DFT results

Crystal; Space group; System; Functional; Remark; Highest zone-center phonon frequency [cm-1]
hexagonal LaZnSi; P6̄m2, hexagonal; (0001) biaxial strain, ε = +1%; DFT-LDA; without LO-TO splitting; 317